First-principles data

Calculations on VNbCrO6 [P-42_1m] with r²SCAN+U yield an energy of formation of -2.6 eV per atom.

With r²SCAN, we obtain for Ga4Mo2Zr [I4/mmm] (no spin) an energy of formation of -0.3 eV per atom.